Q: What does DFT (r2SCAN) give for cubic perovskite potassium magnesium chloride?
A: The E_f is -2.20 eV/atom.

Q: What does r2SCAN+rVV10 give for ordered RbBr0.4Cl0.6 in C2/m, No. 12?
A: The E_f is -2.12 eV/atom.